First-principles data

Formula; Symmetry; System; Theory; Result
ordered Rb₁.₅K₀.₅Se; P4̄m2; -; DFT (PBEsol); "lowest optical phonon frequency at Γ (imaginary shown as negative) 51.67 cm⁻¹; average electronic part of the relative permittivity 3.401; average κL at 300 K 1.272 W m-1 K-1; κL perpendicular to c at 300 K 1.305 W m-1 K-1; c-axis phonon thermal conductivity κph at T = 300 K 1.207 W m-1 K-1; directionally averaged lattice thermal conductivity at 300 K without isotope scattering 1.276 W m-1 K-1"
Li2AuCu3; P4/mmm; on the lattice of Pd2AuCu3; hybrid DFT (HSE06); lowest optical phonon frequency at Γ (imaginary shown as negative) 74.81 cm⁻¹
Rb2CuAgZn2Se4; C2/m; -2.4% uniaxial strain along [100]; DFT (PBEsol); "lowest optical phonon frequency at Γ (imaginary shown as negative) 16.24 cm⁻¹; average electronic part of the relative permittivity 5.880; static refractive index n(0) averaged over directions 2.425"
Ni₃ZrSi₂; P6/mmm; -; PET-OMat-S (machine-learned potential); lowest optical phonon frequency at Γ (imaginary shown as negative) 68.64 cm⁻¹